DFT results

| crystal | space group | system | method | remark | result |
|---|---|---|---|---|---|
| Sc3Si | Pnma, No. 62 | (001) face, t_film = 8.4 Å | PBEsol | - | work function 3.1 eV |
| PtPd3In4 | R3 | neutral Pd interstitial, 32-atom cell, from the pure elements | PET-OMAD-S (machine-learned potential) | - | formation energy 2.3 eV |
| Ni3HfGe2 | P63/mmc, No. 194 | Ge_Ni^{0} (11-fold site), 36-site supercell | HSE06 | - | density of states within about 0.4 eV of the Fermi level 0.335 states/eV per atom |
| Ni2PdCa | R-3m, No. 166 | V_Ca^{0} (6-fold site), 36-atom supercell, referenced to the pure elements | r²SCAN+rVV10 | doubtful: it includes the strain energy of another functional's geometry | formation energy 3.8 eV |